Task: estimate the DD-r2SCAN result for the Re_Hf defect in m-hafnium(IV) oxide (total magnetic moment 3 μB for q = 0 and 2 μB for q = -1) (remark: such values missed their lab check).
Answer: vertical transition energy for radiative electron capture, initial charge state 0 0.57 eV and vertical photoionisation energy for electron release from charge state -1 2.31 eV